Calculated properties

CuInSn2 (110) (P4/mmm, tetragonal), 9.1 Å film; r2SCAN+SOC; work function 4.06 eV
CsRbTlBi, (010) film, about 9 Å thick (on the ordered crystal's own axes), with Na for the outermost Rb; HISS+SOC; valence band maximum below the vacuum level 2.07 eV
Hf3Ti5C2N4 (P1); r2SCAN+rVV10+SOC (remark: doubtful: it includes the strain energy of another functional's geometry); mixing energy relative to Hf4CN2 and Ti4CN2 in the P1 structure 25.07 meV/atom
Ca3InNSb2 (Immm, orthorhombic), germanium substituting for antimony, 1 in 10; r2SCAN; electronic density of states near the Fermi level (within about 0.4 eV) 0.249 states/eV per atom